Calculated properties

According to PBE0, Na₃₂O₁₅ (space group Im3̄m) has an E_g (PBE0) of 2.27 eV.